DFT results

When a Si atom (in C2H6ClSi; bonded to 2 C and Cl, and to O of the surface) of the adsorbed product of the step O-H* + SiMe3Cl → O-SiMe2Cl* + CH4 on hydroxylated α-cristobalite SiO2(101) (single silanols, 4.9 OH/nm²) (adsorbed at an areal density of 0.61/nm²) is calculated with HSE06 ΔSCF on r²SCAN+rVV10 geometries (remark: not checked against measurements; the product may have lower forms), the core-level Si 2p3/2 binding-energy shift (relative to Si bonded to 3 C and Cl in gaseous SiMe3Cl) is 0.93 eV.
We ran PBEsol ΔSCF on r²SCAN+rVV10 geometries on a Si atom (bonded to 2 F, and to O of the surface) of intact adsorbed SiF2 on a-Al2O3 with OH coverage of 7.2 nm⁻² (adsorbed at an areal density of 0.90/nm²) (remark: not checked against measurements; one small patch, and a learned potential made the glass; the surface is metastable, as it has a lower form; a bond of the surface opens) and found that its core-level Si 2p3/2 binding-energy shift (relative to Si bonded to 2 F in gaseous SiF2) is -3.11 eV.
We ran PBEsol ΔSCF on r²SCAN+rVV10 geometries on a Si atom (bonded to 4 O) of intact adsorbed Si(OEt)4 on Ru(0001) with one hcp-bound O atom per four top-layer Ru atoms (2×2 periodicity) (adsorbed at an areal density of 0.99/nm²) (remark: not checked against measurements; the hole is probably overscreened in this small cell) and found that its core-level Si 2p3/2 binding-energy shift (relative to Si bonded to 4 O in gaseous Si(OEt)4, after adding the adsorbate-free surface's work function) is 0.56 eV.
We ran PBEsol ΔSCF on r²SCAN+rVV10 geometries on a Si atom (in SiH2; bonded to 2 H, and to 2 N of the surface) of the adsorbed product of the step N-H* + N-SiH3* → (N)2SiH2* + H2 (earlier: SiH3(NiPr2) binds at N-H and loses NiPr2 as HNiPr2) on β-Si3N4(0001) (6.0 NH2/nm², 6.0 NH/nm²) (adsorbed at an areal density of 0.67/nm²) (remark: not checked against measurements; the product may have lower forms) and found that its core-level Si 2p3/2 binding-energy shift (relative to Si bonded to 3 H and N in gaseous SiH3(NiPr2)) is -1.79 eV.
We ran RPBE ΔSCF on r²SCAN+rVV10 geometries on a Si atom (in Cl2Si; bonded to 2 Cl, and to O and Ir of the surface) of reacted Si2Cl6 (split into Cl2Si (on Ir and O), Cl3OSi (with O from the slab, on Ir) and Cl (on Ir)) on (111) surface of iridium with 25% of its fcc hollows occupied by oxygen in a 2×2 superstructure (adsorbed at an areal density of 0.98/nm²) (remark: not checked against measurements; other products may be lower) and found that its core-level Si 2p3/2 binding-energy shift (relative to Si bonded to 3 Cl and Si in gaseous Si2Cl6, after adding the adsorbate-free surface's work function) is -2.06 eV.
When a Si atom (bonded to 3 H and N) of intact adsorbed SiH3(NiPr2) on bare Si(100), with buckled dimers (p(2×2)) (coverage 0.85 per nm²) is calculated with r²SCAN ΔSCF on r²SCAN+rVV10 geometries (remark: not checked against measurements; at best metastable, as a reacted form is lower), the core-level Si 2p3/2 binding-energy shift (relative to Si bonded to 3 H and N in gaseous SiH3(NiPr2)) is 0.00 eV, the initial-state part of the Si 2p3/2 shift (relative to Si bonded to 3 H and N in gaseous SiH3(NiPr2)) is 2.13 eV and the final-state (screening) part of the Si 2p3/2 shift (relative to Si bonded to 3 H and N in gaseous SiH3(NiPr2)) is -2.13 eV.
We ran PBEsol ΔSCF on r²SCAN+rVV10 geometries on a Si atom (bonded to 4 F, and to O of the surface) of intact adsorbed SiF4 on a-InGaZnO4 with OH coverage of 6.9 nm⁻² (adsorbed at an areal density of 0.86/nm²) (remark: not checked against measurements; one small patch, and a learned potential made the glass; the surface is metastable, as it has a lower form; a bond of the surface opens) and found that its core-level Si 2p3/2 binding-energy shift (relative to Si bonded to 4 F in gaseous SiF4) is -3.34 eV.
We ran HSE06 ΔSCF on r²SCAN+rVV10 geometries on a Si atom (bonded to 2 N and 2 C) of intact adsorbed SiMe2(NMe2)2 on clean monoclinic HfO2(-111) slab (adsorbed at an areal density of 0.76/nm²) (remark: not checked against measurements; at best metastable, as a reacted form is lower) and found that its core-level Si 2p3/2 binding-energy shift (relative to Si bonded to 2 N and 2 C in gaseous SiMe2(NMe2)2) is 0.85 eV.
We ran PBEsol ΔSCF on r²SCAN+rVV10 geometries on a Si atom (in CH3Cl2Si; bonded to C and 2 Cl, and to Cu of the surface) of reacted SiMeCl3 (split into CH3Cl2Si (on Cu) and Cl (on Cu)) on bare Cu(111) surface (adsorbed at an areal density of 1.14/nm²) (remark: not checked against measurements; other products may be lower) and found that its core-level Si 2p3/2 binding-energy shift (relative to Si bonded to C and 3 Cl in gaseous SiMeCl3, after adding the adsorbate-free surface's work function) is -3.21 eV.
We ran r²SCAN ΔSCF on r²SCAN+rVV10 geometries on a Si atom (bonded to 3 N, and to Ni of the surface) of intact adsorbed SiH(NMe2)3 on bare Pnma-NiSi(010) (shortest cell edge along b) (adsorbed at an areal density of 0.89/nm²) (remark: not checked against measurements; the thin slab distorts; the surface is metastable, as it has a lower form; at best metastable, as a reacted form is lower) and found that its core-level Si 2p3/2 binding-energy shift (relative to Si bonded to H and 3 N in gaseous SiH(NMe2)3, after adding the adsorbate-free surface's work function) is 0.06 eV, its initial-state part of the Si 2p3/2 shift (relative to Si bonded to H and 3 N in gaseous SiH(NMe2)3, after adding the adsorbate-free surface's work function) is 2.44 eV and its final-state (screening) part of the Si 2p3/2 shift (relative to Si bonded to H and 3 N in gaseous SiH(NMe2)3, after adding the adsorbate-free surface's work function) is -2.38 eV.
When a Si atom (bonded to 4 F, and to O of the surface) of intact adsorbed SiF4 on Mo(110), with half a layer of O in threefold hollows (2×1) (coverage 0.89 per nm²) is calculated with RPBE ΔSCF on r²SCAN+rVV10 geometries (remark: not checked against measurements; partly dissociated, with a bond stretched by over 18%; at best metastable, as a reacted form is lower), the core-level Si 2p3/2 binding-energy shift (relative to Si bonded to 4 F in gaseous SiF4, after adding the adsorbate-free surface's work function) is -3.40 eV.
When a Si atom (in ClSi; bonded to Cl, and to 3 W of the surface) of the adsorbed product of the step SiH2Cl2 → SiH2Cl* + Cl* on bare W(110) (coverage 0.88 per nm²) is calculated with r²SCAN ΔSCF on r²SCAN+rVV10 geometries (remark: not checked against measurements; the product may have lower forms), the core-level Si 2p3/2 binding-energy shift (relative to Si bonded to 2 H and 2 Cl in gaseous SiH2Cl2, after adding the adsorbate-free surface's work function) is -3.50 eV, the initial-state part of the Si 2p3/2 shift (relative to Si bonded to 2 H and 2 Cl in gaseous SiH2Cl2, after adding the adsorbate-free surface's work function) is 0.02 eV and the final-state (screening) part of the Si 2p3/2 shift (relative to Si bonded to 2 H and 2 Cl in gaseous SiH2Cl2, after adding the adsorbate-free surface's work function) is -3.52 eV.
We ran RPBE ΔSCF on r²SCAN+rVV10 geometries on a Si atom (in C2H6Si; bonded to 2 C, and to 2 Ru of the surface) of reacted SiHMe3 (split into C2H6Si (on Ru), H (on Ru) and CH3 (on Ru)) on clean RuAl(110) surface (adsorbed at an areal density of 1.00/nm²) (remark: not checked against measurements; other products may be lower) and found that its core-level Si 2p3/2 binding-energy shift (relative to Si bonded to H and 3 C in gaseous SiHMe3, after adding the adsorbate-free surface's work function) is -1.93 eV.